DFT results

1. CaAl2Ge2 (space group P-3m1, No. 164): phonons alone in PBEsol, at 300 K electron mean free path λ (300 K) 13.7 nm
2. YAgSb2(102) surface (space group P4/nmm, No. 129): DFT-r2SCAN specific surface energy 0.70 J/m^2
3. Hf4CN (space group Cmmm, No. 65): r²SCAN+rVV10 average volume per atom 15.7 Å³ per atom
4. Y2Si3 (space group Imm2): DFT-r2SCAN total magnetic moment per atom 0.00 μB/atom
5. ZrNiAl-type TbPdAl: DFT-r2SCAN ρ_ph(300 K) along the best-conducting direction (r2SCAN, SOC-corrected where applicable) 22.80 μΩ cm
6. AgMn4Se8 (space group F-43m, No. 216), temperature: 300, mass of: Ag, mass: 24.0: Boltzmann equation in r²SCAN, with Ag's mass set to 24 (remark: without scattering by electrons or spins; metallic, and in good metals electrons carry most of the heat; the lattice part leaves out scattering by electrons, so may be too high) κ_L along b at room temperature (r2SCAN, phonon BTE, modified mass for one element) 3.51 W/m·K, r²SCAN Boltzmann transport lattice thermal conductivity κ_lat along c at room temperature with an artificial mass for one element 3.51 W/m·K
7. Li2MgSiS4 (space group Pmn21, No. 31): r²SCAN+rVV10 κ_ph,a (300 K, r2SCAN BTE) 11.62 W/m·K, lattice thermal conductivity along the b axis at room temperature (BTE, r2SCAN) 6.34 W/m·K, r2SCAN BTE lattice thermal conductivity along c at room temperature 11.74 W/m·K, phonon mean free path at 50% cumulative lattice thermal conductivity at room temperature (BTE, r2SCAN) 89.1 nm, isotope-pure κ_ph at room temperature, averaged over directions (BTE, r2SCAN) 10.08 W/m·K, four-phonon (4ph) share of scattering among the phonons responsible for heat transport at room temperature from the Peierls–Boltzmann equation in r2SCAN 11.0 %
8. BaAl2Se4 (space group Cccm): AMSET (on r²SCAN's bands) μ_e in the photodiode 24.4 cm² V⁻¹ s⁻¹, μ_p in the photodiode 8.4 cm² V⁻¹ s⁻¹
9. chalcopyrite CuAlS2: DFT-r2SCAN κ_ph,a (300 K, r2SCAN BTE) 7.13 W/m·K, lattice thermal conductivity along the b axis at room temperature (BTE, r2SCAN) 7.13 W/m·K, r2SCAN BTE lattice thermal conductivity along c at room temperature 6.90 W/m·K, phonon mean free path at 50% cumulative lattice thermal conductivity at room temperature (BTE, r2SCAN) 318.9 nm, isotope-pure κ_ph at room temperature, averaged over directions (BTE, r2SCAN) 7.08 W/m·K, four-phonon contribution to the total scattering rate of heat-carrying phonons at room temperature (r2SCAN) 14.2 %
10. Mn2GaGe (space group I4mm, No. 107): DFT-r2SCAN shear modulus 57 GPa, Young modulus 132 GPa
11. chalcopyrite CuInTe2: an optimally tuned hybrid (PBE-based) tuned short-range Fock exchange fraction α 28.9 %, Wannier spread Ω of the orbital used for tuning 7.91 Å²
12. Sc2AgAl (space group Fm-3m, No. 225): DFT-r2SCAN average volume per atom 20.0 Å³ per atom
13. Ti2InN (space group P63/mmc, No. 194): G₀W₀@r²SCAN G0W0 electron lifetime at 2 eV 3.8 fs, inelastic mean free path (IMFP) of 2 eV electrons from G₀W₀ 0.8 nm, inelastic mean free path (IMFP) of 5 eV electrons from G₀W₀ 0.6 nm, G0W0 hole lifetime at 2 eV 6.3 fs, inelastic mean free path (IMFP) of 2 eV holes from G₀W₀ 1.9 nm
14. Ag2Ga2Se3S (space group C2): DFT-HSE06 calculated minimum direct energy gap 1.59 eV, ρ_calc 5.35 g/cm^3, decomposition energy ΔE_d (compound minus competing phases) 3 meV per atom
15. CrB-type YGe (space group Cmcm): r²SCAN, for the best-conducting or the mean polarisation (remark: above a zero of ε1 at 1.38 eV that is too damped to count) lowest plasmon energy ħω_p (highest-conductivity or averaged polarization) 15.13 eV
16. Ta3GeC2(20-21) surface (space group P63/mmc, No. 194): DFT-r2SCAN specific surface energy 1.91 J/m^2
17. PtGe2(211) surface (space group Fm-3m, No. 225): DFT-r2SCAN work function 4.57 eV
18. Li2Ba6Zn (space group Fmmm), (010) surface: DFT (LDA) specific surface energy 0.36 J/m^2
19. YAlC (space group Cmcm), wavelength: 1550, thickness: 10: r²SCAN, for the best-conducting or the mean polarisation (remark: above a zero of ε1 at 1.10 eV that is too damped to count) lowest plasmon energy ħω_p (highest-conductivity or averaged polarization) 16.66 eV
20. Ba4Cu3Mn2O4S4 (space group Ibam), (013) surface: DFT-r2SCAN specific surface energy 0.71 J/m^2
21. Heusler Ni2MnSb (space group Fm-3m, No. 225): DFT-r2SCAN absorption length at 30.4 nm (TDDFT) 18.5 nm, absorption length at 58.4 nm (TDDFT) 14.5 nm, TD-DFT reflectivity R at λ = 30.4 nm 0.47 %, TD-DFT reflectivity R at λ = 58.4 nm 6.5 %
22. Pa2Os6B (space group Fm-3m, No. 225): DFT-r2SCAN ΔH_f -0.40 eV/atom
23. spinel CuRh2S4: DFT-r2SCAN phonon-limited resistivity at room temperature along the most conductive direction (r2SCAN) 206.59 μΩ cm, resistivity anisotropy ρ_max/ρ_min (r2SCAN) 1.00, ρ_ph(77 K) from Ziman's formula with r2SCAN 31.41 μΩ cm, phonon-limited (1/ρ)(dρ/dT) at room temperature from r2SCAN 0.374 % per K, electron transport lifetime τ_tr at room temperature (Drude model, r2SCAN) 6.6 fs, ħω_p (r²SCAN) 1.90 eV
24. Mg2Ga2TeS4 (space group P-3m1, No. 164): r²SCAN+rVV10 ΔH_f -1.01 eV/atom